Calculated properties

Formula & Space group & Case & Theory & Remark & Result & experiment \\
\hline
Ag (elemental silver) & - & (001) film, thickness: approx. 10 Å & WC & - & density of electronic states g(E) within roughly 0.2 eV on either side of the Fermi level 0.256 states/eV per atom & - \\
wurtzite boron nitride & - & neutral boron-site vacancy, supercell size: 36 atoms, chemical potential limit: N-rich & PBE+D3 & doubtful: it includes the strain energy of another functional's geometry & energy of formation 5.19 eV & - \\
Ge$_2$CO$_2$ & I$\bar{4}$m2, #119 & sheet, layer count 3 & HSE06@PBE & - & calculated direct gap E$_g$,dir 2.846 eV & - \\
Si$_2$CGe & Pmn2$_1$, #31 & aluminum incorporated on the silicon sublattice (4-fold site), substitution level 1/16 & PBE+D3(BJ) & doubtful: it includes the strain energy of another functional's geometry & substitution energy E$_{sub}$ -0.96 eV & - \\
TaTiSi$_4$ & C2, #5 & tin incorporated on the tantalum sublattice, substitution level 1/5 & DFT-PBEsol & - & density of electronic states g(E) within roughly 0.4 eV on either side of the Fermi level 0.394 states/eV per atom & - \\
MgZn3O4 & P-4m2 & P substituting for O (next to 4 Zn), 1 in 16 & DFT-PBEsol & - & lattice parameter a 3.250 Å; unit-cell parameter c 9.236 Å; average distance from the dopant site to its 4 nearest neighbors 2.238 Å; per-atom volume change ΔV/V$_0$ 3.420 % & - \\
Sc2Se3 & Pnma & (010) surface, 5.7 Å film & DFT-PBE & - & γ$_{surf}$ 0.54 J m-2 & - \\
Al$_6$WTi & P4/mmm, #123 & molybdenum incorporated on the tungsten sublattice, substitution level 1/4 & DFT-PBEsol & - & density of electronic states g(E) within roughly 0.4 eV on either side of the Fermi level 0.365 states/eV per atom & - \\
B4 magnesia & - & neutral interstitial magnesium, 36-atom supercell & DFT-PBEsol & - & maximum change in position of a host atom 0.412 Å & - \\
Cd$_3$MgO$_4$(010) surface & Cm, #8 & 7.1 Å thin film & DFT-r2SCAN & - & ionization energy 6.04 eV & - \\
Au$_3$Pt(010) surface & C2/m, #12 & 5.7 Å thin film & EAM (force field) & - & γ$_{surf}$ 0.72 J m-2 & - \\
zinc blende tantalum monocarbide(110) surface & - & 15.3 Å thin film & DFT-PBEsol & - & γ$_{surf}$ 2.45 J m-2 & TaC (phase not stated): mean surface energy 1.29 J/m² (1373 K) \\
BiSbSeTe$_2$ & - & arsenic incorporated on the tellurium sublattice (site 2 of 4) in a sheet, substitution level 1/8 & PBE+D3(BJ) & doubtful: it includes the strain energy of another functional's geometry & substitution energy E$_{sub}$ 1.12 eV & - \\
Ti$_2$HfN$_3$(10$\bar{1}$0) surface & P$\bar{3}$m1, #164 & 7.9 Å thin film & DFT-PBEsol & - & E$_{vac}$ − E$_F$ 4.09 eV & - \\
TaNbN2 & Imm2 & (010) surface, 4.3 Å film & DFT (LDA) & - & calculated E$_{gap}$ 0.00 eV & - \\
Ti$_3$WSi$_3$Ge & Pm, #6 & neutral titanium-site vacancy (next to 2 Ge, 4 Si and 6 Ti), 32-atom supercell & DFT-r2SCAN & - & density of electronic states g(E) within roughly 0.4 eV on either side of the Fermi level 0.603 states/eV per atom & - \\